Calculated properties

Compound & Symmetry & Case & Method & Remark & Result \\
\hline
bcc tantalum metal & - & +1% biaxial strain in the (111) plane & DFT-PBEsol & - & electronic DOS in a window of about ±0.2 eV centered on the Fermi energy 1.355 states/eV per atom; average electron speed at the Fermi level 5.943 10⁵ m/s; strain energy 3.538 meV per atom; avg. in-plane stress (+ = tension) 2.883 GPa \\
MoRuCo2 & I4/mmm & - & SevenNet-0 (machine-learned potential) & doubtful: it relaxed to a cell whose proportions differ from the given one's by over 8% & C44 99.25 GPa; VRH Poisson's ratio 0.408; isotropic aggregate VP 5.789 km/s; polycrystalline transverse sound velocity 2.277 km/s; θD from the mean sound velocity 330.4 K \\